Simulation summary

We ran r2SCAN on ZnRh₂SiS₆ (space group Imma) and found that its density ρ is 4.60 g cm⁻³, its ΔE vs. competing phases is -5 meV per atom and its atomization energy per atom is 4.22 eV per atom.

We ran r2SCAN on GaMoO2 (space group P21/m) and found that its V/N is 11.9 Å³/atom.

When CuZn₂O₃ (space group P4̄m2) is calculated with r2SCAN, the maximum local magnetic moment is 0.59 μ_B, the Js is 0.00 T and the FM stabilisation energy against the most favourable competing order is -42 meV per magnetic atom.

When GaF₃(112̄0) (space group R3̄c) is calculated with r2SCAN, the surface energy per unit area is 0.86 J m-2.

When NaIn4GeSb3 (space group P-43m) is calculated with r2SCAN+rVV10, the V/N is 30.8 Å³/atom.

When TeSeO₄ (space group Pmc2₁) is calculated with r2SCAN+rVV10, the computed band-gap energy is 3.35 eV.

We ran r2SCAN on RhOF (space group Pnma) and found that its total magnetic moment per atom is 0.00 Bohr magnetons per atom.

We ran r2SCAN+U on KFe₅O₈ (space group P4₃32) and found that its V/N is 11.3 Å³/atom.

When Fe₂MnGe(111) (space group P4/mmm) is calculated with r2SCAN, the workfunction is 4.45 eV.

When cyclododecasulfur (S) is calculated with HSE06, the computed band-gap energy is 3.12 eV. Measurements on S (native sulfur, Fddd) find a band gap of 2.6 eV (approximate).

We ran a test of r2SCAN's magnetic order (no splitting calculated) on Sr₂Ru₂O₇ (space group Fd3̄m) (remark: not an altermagnet) and found that its HSE06 mean altermagnetic band splitting is 0.000 eV.

We ran r2SCAN on the (110) surface of TaNb4Fe4P4 (space group I4/m) and found that its surface energy per unit area is 2.14 J m-2.

We ran r2SCAN+DMFT at 600 K with a fixed double counting, paramagnetic on Li2NiN (space group P6/mmm) (double counting: fixed, bands: r2scan, kelvin: 600) and found that its DMFT gap in the paramagnetic phase is 0.0 eV, its maximum persistent local moment μ_loc (one Cartesian component, paramagnetic DMFT) is 0.21 μ_B and its max. local √⟨m_z²⟩ (DMFT) is 1.07 μ_B.

We ran r2SCAN on Y₂Si (space group I4/mcm) and found that its density ρ is 4.46 g cm⁻³, its ΔE vs. competing phases is 113 meV per atom, its atomization energy per atom is 4.89 eV per atom and its DOS(EF) is 0.58 per eV per atom.

When Ca₂NiAg (space group Cmcm) is calculated with r2SCAN, the V/N is 24.4 Å³/atom.

When GdBiO₃ (space group P31m) is calculated with r2SCAN (remark: the magnetic order is undecided), the total magnetic moment per atom is 0.47 Bohr magnetons per atom.